Co2Ag intermetallic (I4/mmm) / PET-OMat-S (machine-learned potential) / C44 72.90 GPa / Hill-averaged Poisson ratio 0.321 / polycrystalline P-wave velocity 4.621 km/s / v_t (polycrystal) 2.373 km/s / Debye characteristic temperature from elastic data 334.4 K
calcium indium vanadium fluoride CaInVF6 (P312), uniaxially strained by +1% along [0001] / BLYP / theoretical E_gap 0.0 eV
magnesium sulfide MgS (P6_3mc) / PBEsol / electron effective mass m* 0.25 m_0
Cd2OSe (P4/nmm) / LDA / volume per atom 18 Å^3/atom
zirconium nickel germanide ZrNiGe (P4/nmm) / LDA / density of electronic states g(E) within roughly 0.2 eV on either side of the Fermi level 0.529 states/eV per atom
strontium palladium tin phosphide SrPd2SnP (I4mm), biaxially strained by +2.4% in the (001) plane / r2SCAN / density of electronic states g(E) within roughly 0.2 eV on either side of the Fermi level 0.389 states/eV per atom / ΔE vs. the undeformed cell 7.439 meV/atom / mean in-plane stress σ_∥ (positive = tensile) 2.479 GPa
Ru3NiAl4 intermetallic (Cmmm), uniaxially strained by +1.6% along [001] / r2SCAN / distance from Ni to its farthest first-shell neighbor 3.049 Å / strain averaged over the two transverse directions -0.445 %
ordered Hf0.5Zr0.5O2 (P2_1/c) / r2SCAN / min. NN distance for Zr 2.099 Å
scandium gallium aluminum nitride Sc3GaAl2N6 (Cm), uniaxially strained by +1.6% along [001] / PBEsol / volume per atom 12 Å^3/atom
Co9ZnGa2 (P4/mmm), at 12 GPa / PET-OMat-S (machine-learned potential) / volume per atom 11 Å^3/atom
iridium germanide Ir3Ge (Pm-3m), in the Ni3Ge lattice / r2SCAN / average nearest-neighbor distance 2.498 Å / ⟨d⟩ from the Ir site to its 12 NNs 2.498 Å
Cu2GeSTe2 (Imm2), shear strain of +2.25% between the [100] and [010] directions / MS-PBEl / density of electronic states g(E) within roughly 0.2 eV on either side of the Fermi level 0.255 states/eV per atom
manganese niobium sulfide Mn2NbS4 (C2/m) / r2SCAN (remark: doubtful: it relaxed to a cell whose proportions differ from the given one's by over 8%) / E_form -1.1 eV/atom
scandium carbide Sc4C (Cmce) / PBEsol / density of electronic states g(E) within roughly 0.2 eV on either side of the Fermi level 1.625 states/eV per atom
Sc2RuNi (Fm-3m) / RPA@r²SCAN / E_form -0.6 eV/atom
lithium silver iodide Li3AgI4 (Amm2) / r2SCAN / electron effective mass m* 0.30 m_0
ordered In0.5Al0.5P0.25Sb0.75 (P4mm), in the In2Ga2PSb3 lattice / PBEsol / density of electronic states g(E) within roughly 0.2 eV on either side of the Fermi level 0.463 states/eV per atom
silver phosphide Ag3P11 (Cm) / LDA / orientationally averaged effective hole mass (harmonic average) 0.354 m_0
Sb6SeTe8 (P3m1) / CAM-B3LYP / theoretical E_gap 2.2 eV
BaO3Si (P2_12_12_1), at p = 6 GPa / r2SCAN / volume per atom 15 Å^3/atom
ordered NaZnGe0.5Sn0.5 (P-6m2) / HSE06 / E_form 0.0 eV/atom
CoPtCu5 intermetallic (R3m) / EAM (force field) / volume per atom 12 Å^3/atom
HfMnCoRh intermetallic (F-43m), uniaxially strained by +1% along [001] / rMS-RPBEl / magnetic moment 1.3 μ_B/atom
NbTa2Fe3 (P4/mmm) / r2SCAN / a 3.068 Å / cell parameter along the c axis 9.199 Å / density ρ 11.93 g cm⁻³ / average nearest-neighbor distance 2.650 Å
As2In4NP (P3m1) / LDA (remark: doubtful: it includes the strain energy of another functional's geometry) / E_form -0.1 eV/atom
Hg5Mg2S7 (R-3m) / r2SCAN / volume per atom 20 Å^3/atom
FeCo3 intermetallic (P6_3/mmc) / HSE06 / density of electronic states g(E) within roughly 0.2 eV on either side of the Fermi level 0.268 states/eV per atom / spin polarisation in the vicinity of the Fermi level -9.31 % / maximum site-projected spin moment 3.269 μ_B
Mg2RhAl (P63/mmc) / r2SCAN / bulk modulus K 88 GPa
CGd2N2O2 (P-3m1), biaxially strained by -0.75% in the (0001) plane / HSE06 / electron effective mass m* 0.75 m_0
CoNiAgCu (Pmm2), +1% uniaxial strain along [001], other dimensions held / LDA / density of electronic states g(E) within roughly 0.2 eV on either side of the Fermi level 1.151 states/eV per atom / Fermi velocity averaged over the Fermi surface 2.365 10⁵ m/s / spin polarisation in the vicinity of the Fermi level -64.58 % / maximum site-projected spin moment 1.559 μ_B / magneto-crystalline anisotropy energy per atom (positive values indicate an easy axis) 0.068 meV/atom / K_u 0.908 MJ/m³
Rh5Sn3 intermetallic (Cmmm) / LDA / density of electronic states g(E) within roughly 0.2 eV on either side of the Fermi level 0.562 states/eV per atom
aluminum selenide AlSe (Pnnm) / r2SCAN / median optical transition energy E_med 5.504 eV